First-principles data

We ran r2SCAN on a random hcp Ru0.833Pt0.167 alloy and found that its mean Bader charge per Pt atom is -0.47 e and its mean Bader charge per Ru atom is 0.09 e.